Formula & Case & Functional & Remark & Result \\
\hline
Mg at the coincidence interface between Ru(0001) and β-Si$_3$N$_4$(0001) & solute replacing the most compressed Ru atom, one per 1.58 nm², 25:3 surface-cell coincidence, 30° rotation, strain on Si$_3$N$_4$ 2.6% and 2.6% & DFT (r2SCAN) & not checked against measurements; an idealized interface, with no sites tried inside the Si3N4 & segregation energy ΔE$_{seg}$ from a bulk Ru substitutional site (negative if bound) -0.59 eV \\
amorphous In-Ga-Zn oxide (In:Ga:Zn = 2:1:1) & In atom (bonded to 6 O; 3.57 Å from the defect) at interstitial H (charge -1; as H on metal; nearest metals Zn at 1.7 Å, Zn at 1.7 Å, In at 2.5 Å, Ga at 3.0 Å and Zn at 3.2 Å) & DFT (r2SCAN) & not checked against measurements; a learned potential made the glass; usually not the lowest form at this charge; without the cell's charged background, about 0.2 eV higher per unit of positive charge; with the core hole its sign may differ & ΔE$_B$(In 1s, initial state) with respect to the pristine-film In average -0.20 eV; initial-state In 1s core-level binding energy shift relative to the same atom in the defect-free structure -0.03 eV \\
B3 AlAs & Er$_{\mathrm{Al}}$ defect, under the most favourable growth conditions for the dopant, Δμ_Er = -3.52 eV and Δμ_Al = -1.25 eV relative to the elemental phases & r²SCAN with HSE06 band edges & the guest's 4f shell is frozen; not checked against measurements & E$_f$(q = 0, E$_F$ = E$_{VBM}$) 2.05 eV; energy of defect formation with the Fermi level at the gap centre 2.05 eV \\
H interstitial defect in amorphous InGaZnO$_4$ & 168-atom supercell, sample 1, E$_F$ at the CBM, referenced to ½H$_2$ & DFT (r2SCAN) & a learned potential made the glass; not checked against measurements; includes a lasting rearrangement of the glass & E$_{form}$ at the most stable site (OH beside 2 trapped e⁻, q = -1) 0.11 eV \\